First-principles data

Ca2HgNAs (P4/mmm) was studied in DFT (PBEsol), where its lowest optical phonon at the zone centre (negative if imaginary) equals 17.80 cm⁻¹.
Within SevenNet-l3i5+D3(BJ) (machine-learned potential), tetragonal Sr2CdO3 (I4/mmm, tetragonal) is found to have a volume of 15.9 Å³/atom.